First-principles data

We ran HSE06 + spin-orbit coupling on free carriers (electrons) in kuksite (O$_{14}$P$_2$Pb$_3$TeZn$_3$) and found that its Seebeck coefficient S at room temperature and doping concentration 1e+18 cm⁻³ is -419 μV/K, its Seebeck coefficient S at room temperature and doping concentration 1e+19 cm⁻³ is -227 μV/K and its Seebeck coefficient S at room temperature and doping concentration 1e+20 cm⁻³ is -75 μV/K.